DFT results

According to a mean-field microkinetic model on RPBE//rev-vdW-DF2 (worse than guessing on published processes), thermal ALD of Rh on Rh(111) from Rh(EtCp)(CO)2, then N2H4 (doses: 10 Pa for 2 s then 100 Pa for 10 s, with 5 s purges) (remark: this model missed its lab check; the model has no sink for the precursor's carbon, so any that stays limits growth; unlimited, CVD-like growth from an endless supply of gas, with solid C favoured) has a net Rh growth per cycle (200 °C) of 18 atoms/nm², a net Rh growth per cycle (300 °C) of 1400 atoms/nm² and a net Rh growth per cycle (400 °C) of 1400 atoms/nm².